With DFT (r2SCAN), we obtain for HfMoNi₆ (#25) a G-modulus of 80 GPa and a modulus of elasticity in tension of 215 GPa.

With r2SCAN+rVV10, we obtain for Ag₂CdSiTe₄ (#121) (ISPIN = 1) a compression modulus of 48 GPa.

With r2SCAN, against HSE06's band edges, we obtain for Ni on the Si site (Ni_{Si}) in 9R perovskite barium metasilicate an acceptor ionization energy of 1.19 eV and an ionization energy of the deepest defect level, measured from the nearer band edge of 1.62 eV.

Calculations on AcIr₂Zn₄(111) (#136) with DFT (r2SCAN) yield an electron work function of 3.50 eV.